Computed values

With MACE-MPA-0 (machine-learned potential), we obtain for Ti substituting for Hf in HfZrNbN3 in P-6m2 (1 in 8) a substitution energy E_sub of 0.23 eV.

Calculations on a hafnium substitutional on niobium (Hf_Nb) in rhombohedral CrTa2NbC4 in R3m (substitution level 1/4) with PET-OMat-S (machine-learned potential) yield a substitution energy E_sub of -1.08 eV.

With r²SCAN, we obtain for Na substituting for In (11-fold site) in Ni2In3 in P-3m1 (1 in 27) a substitution energy E_sub of 1.09 eV.

Calculations on a rhenium substitutional on lithium (Re_Li) in cubic Li2O in Fm-3m (substitution level 1/32) with LDA (remark: doubtful: it includes the strain energy of another functional's geometry) yield a substitution energy E_sub of 9.49 eV.